When VRuIrPt (#47) is calculated with PBEsol (remark: without LO-TO splitting), the ω_max(Γ) is 229 cm^-1.
When chalcostibite copper antimony disulphide (#62) ((001) in-plane biaxial strain of -2.4%) is calculated with HSE06, the calculated Eg^dir is 1.886 eV, the strain energy is 7.806 meV/atom and the average in-plane normal stress (+ tensile, − compressive) is -2.559 GPa. In the lab, unstrained CuSbS2 (Pnma) shows a smallest direct gap of 1.6 eV (300 K, optical absorption).
We ran r2SCAN on D022 niobium trialuminide (ε_[100] = -1%, uniaxial) and found that its electronic DOS in a window of about ±0.2 eV centered on the Fermi energy is 0.145 states/eV per atom, its strain energy is 1.118 meV/atom and its uniaxial stress (+ tensile, − compressive) is -2.283 GPa.
We ran EAM (force field) on ZrCuAg₂ (#119) and found that its lowest optical phonon frequency at Γ (imaginary shown as negative) is 137.7 cm^-1.
When LaNiO₂ (#123) is calculated with PET-OMat-S (machine-learned potential) (remark: without LO-TO splitting), the ω_max(Γ) is 528 cm^-1.
We ran PBEsol on wurtzite SiGe (P63mc) and found that its calculated Eg is 0.35 eV. As measured, Si0.5Ge0.5 (alloy, amorphous) has an optical gap of 1.43 eV (film, hydrogenated a-Si,Ge:H, about 50 at.% Ge, magnetron sputtered, Tauc plot).
When PdPtGe (#186) is calculated with PET-OMat-S (machine-learned potential), the ΔHf is -0.46 eV per atom.
When Sr₂AuCu (#225) is calculated with vdW-DF-cx (remark: without LO-TO splitting), the ω_max(Γ) is 140 cm^-1.